{"compound": "CuInO(AsO4)", "space_group": "P2_1/c, monoclinic", "method": "r2SCAN+rVV10", "formation enthalpy [eV per atom]": -1.4}
{"compound": "yttrium borate (YBO3)", "space_group": "R-3c, rhombohedral", "method": "r2SCAN+rVV10", "formation enthalpy [eV per atom]": -3.4}
{"compound": "Mo2Se5", "space_group": "P1, triclinic", "method": "r2SCAN+rVV10", "formation enthalpy [eV per atom]": -0.6}
{"compound": "AlGeAsO4", "space_group": "P-1, triclinic", "system": "NSP calculation", "method": "r2SCAN+rVV10", "formation enthalpy [eV per atom]": -2.0}